## LaCuZn2Ge (Imm2)
DFT-PBEsol results
mean density of states in a window of roughly ±0.4 eV centred on EF: 0.382 states/eV per atom

## VCoNiSi3 (R3m)
DFT-HSE06 results
calculated band-gap energy: 0.26 eV

## PtCoO2 delafossite
DFT-PBEsol results
E_form: -0.94 eV/atom

## LaYPt4Ga4 (P4mm, #99), 1 + 1 superlattice
SevenNet-0 (machine-learned potential) results
volume per atom: 19.3 Å^3/atom

## LaNiSnSi (Cmcm, #63)
PET-OMat-S (machine-learned potential) results
E_form: -0.74 eV/atom

## YTaN2 (P6_3/mmc, #194)
DFT-r2SCAN results
volume per atom: 12.1 Å^3/atom

## Yb2PdPtSb2 (Pmn21), 2 + 2 superlattice
DFT-PBEsol results
volume per atom: 23.1 Å^3/atom

## AgInSe2 (R-3m, #166)
AM05 results
remark: doubtful: the average over energy may be far from the value at the Fermi level itself, and can even change the other way
mean density of states in a window of roughly ±0.4 eV centred on EF: 0.354 states/eV per atom